Simulation summary

## MoSi2 in I4/mmm, no. 139, Mn_i
optB86b-vdW on r2SCAN geometries results
remark: not checked against measurements; may not be converged with the cell's size
solution energy of Mn relative to bulk Mn: 4.23 eV